Calculated properties

BiCdO2At (P21/m) | r²SCAN shifted to the HSE06 gap+SOC | static index of refraction (electronic only) 2.51 | optical dielectric constant 6.32 | RI at 589 nm 2.86 | birefringence Δn at long wavelengths 0.194 | birefringence at 589 nm 0.215 | energy at which direct absorption first reaches 1 per micrometre 2.01 eV
rhombohedral RbRhSe2 (R-3m) | r²SCAN shifted to the HSE06 gap | static index of refraction (electronic only) 3.08 | optical dielectric constant 9.47 | RI at 589 nm 4.19 | birefringence Δn at long wavelengths 0.656 | birefringence at 589 nm 1.572 | energy at which direct absorption first reaches 1 per micrometre 1.88 eV
monoclinic VAsO4 (P21/c) | r²SCAN shifted to the HSE06 gap | static index of refraction (electronic only) 1.96 | optical dielectric constant 3.83 | RI at 589 nm 2.02 | birefringence Δn at long wavelengths 0.113 | birefringence at 589 nm 0.139 | V-number 15
trigonal ordered Ba0.5Ca0.5AgSb (P-3m1) | r²SCAN+rVV10 shifted to the HSE06 gap | static index of refraction (electronic only) 3.55 | optical dielectric constant 12.6 | RI at 589 nm 4.60 | birefringence Δn at long wavelengths 0.313 | birefringence at 589 nm 0.318 | energy at which direct absorption first reaches 1 per micrometre 1.14 eV
orthorhombic Ba2HOBr (Cmme) | r²SCAN+rVV10 shifted to the HSE06 gap | static index of refraction (electronic only) 1.87 | optical dielectric constant 3.49 | RI at 589 nm 1.91 | birefringence Δn at long wavelengths 0.035 | birefringence at 589 nm 0.040 | V-number 29
hexagonal NiO2 (P63mc) | r²SCAN+U+rVV10 shifted to the HSE06 gap | static index of refraction (electronic only) 2.97 | optical dielectric constant 8.84 | RI at 589 nm 3.36 | birefringence Δn at long wavelengths 0.660 | birefringence at 589 nm 0.812 | energy at which direct absorption first reaches 1 per micrometre 2.78 eV
tetragonal YVO4 (I41/amd) | r²SCAN shifted to the HSE06 gap | static index of refraction (electronic only) 2.03 | optical dielectric constant 4.10 | RI at 589 nm 2.08 | birefringence Δn at long wavelengths 0.168 | birefringence at 589 nm 0.182 | V-number 28; vs observed: refractive index 2.1 (tetragonal, single crystal, average index), size of the birefringence 0.2225 (single crystal, at 633 nm, 298 K)
trigonal Ca3C3Se (P3m1) | r²SCAN shifted to the HSE06 gap | static index of refraction (electronic only) 2.33 | optical dielectric constant 5.42 | RI at 589 nm 2.66 | birefringence Δn at long wavelengths 0.584 | birefringence at 589 nm 0.853 | energy at which direct absorption first reaches 1 per micrometre 2.31 eV
TlPmGeS4 (P21/m) | r²SCAN+rVV10 shifted to the HSE06 gap | static index of refraction (electronic only) 2.46 | optical dielectric constant 6.07 | RI at 589 nm 2.60 | birefringence Δn at long wavelengths 0.093 | birefringence at 589 nm 0.100 | V-number 14
Cs2Ni(SO4)2·6H2O (P21/c) | r²SCAN+U shifted to the HSE06 gap | static index of refraction (electronic only) 1.52 | optical dielectric constant 2.32 | RI at 589 nm 1.53 | birefringence Δn at long wavelengths 0.010 | birefringence at 589 nm 0.010 | V-number 82; vs observed: refractive index 1.5087 (Tutton's salt, at 589 nm, least principal value), size of the birefringence 0.0075 (monoclinic Tutton's salt, single crystal, at 589 nm)
Cs2KGdBr6 (Fm-3m) | r²SCAN+rVV10 shifted to the HSE06 gap | static index of refraction (electronic only) 1.66 | optical dielectric constant 2.75 | RI at 589 nm 1.68 | V-number 41 | energy at which direct absorption first reaches 1 per micrometre 5.49 eV | calculated E_onset − Eg 0.07 eV
tetragonal Rb2K5O2I3 (I4/mmm) | r²SCAN+rVV10 shifted to the HSE06 gap | static index of refraction (electronic only) 1.72 | optical dielectric constant 2.95 | RI at 589 nm 1.77 | birefringence Δn at long wavelengths 0.025 | birefringence at 589 nm 0.034 | energy at which direct absorption first reaches 1 per micrometre 2.54 eV
monoclinic Sr2Zn(OH)6 (P21/c) | r²SCAN shifted to the HSE06 gap | static index of refraction (electronic only) 1.67 | optical dielectric constant 2.80 | RI at 589 nm 1.69 | birefringence Δn at long wavelengths 0.009 | birefringence at 589 nm 0.009 | V-number 62
Ba3Ge6O9N4 (P3) | r²SCAN shifted to the HSE06 gap | static index of refraction (electronic only) 1.83 | optical dielectric constant 3.34 | RI at 589 nm 1.86 | birefringence Δn at long wavelengths 0.011 | birefringence at 589 nm 0.011 | V-number 43
tetragonal ordered Mg0.2Cd0.8O (I4/mmm) | r²SCAN shifted to the HSE06 gap | static index of refraction (electronic only) 2.17 | optical dielectric constant 4.70 | RI at 589 nm 2.31 | birefringence Δn at long wavelengths 0.016 | birefringence at 589 nm 0.037 | energy at which direct absorption first reaches 1 per micrometre 2.30 eV
monoclinic Li2PbSnSeS3 (Cm) | r²SCAN shifted to the HSE06 gap+SOC | static index of refraction (electronic only) 2.64 | optical dielectric constant 6.94 | RI at 589 nm 3.04 | birefringence Δn at long wavelengths 0.088 | birefringence at 589 nm 0.244 | energy at which direct absorption first reaches 1 per micrometre 2.20 eV